Computed values

* FeMnSb$_{2}$O$_{8}$ (space group Cmmm, no. 65): r²SCAN density of states within about 0.4 eV of the Fermi level 0.150 states/eV per atom, spin polarisation near the Fermi level -25.96 %, largest spin moment on one atom 4.158 μB
* WSiO$_{4}$ (space group Pmm2, no. 25), Pmm2 order with 40% unlike pairs: r²SCAN density of states within about 0.4 eV of the Fermi level 0.221 states/eV per atom
* WCrO$_{6}$ (space group P4/nmm, no. 129): LAK density of states within about 0.4 eV of the Fermi level 0.108 states/eV per atom
* Nb$_{10}$W (space group C2/m, no. 12): HSEsol density of states within about 0.4 eV of the Fermi level 1.030 states/eV per atom